Simulation summary

Q: What does PBE+D3(BJ) give for ZnCdSeTe (Pmm2)?
A: The electron effective mass m* is 0.07 m_e.

Q: What does DFT-LDA give for Al5P2As2Sb (I-4m2)?
A: The lowest zone-center optical phonon frequency (negative if imaginary) is 59.60 cm^-1.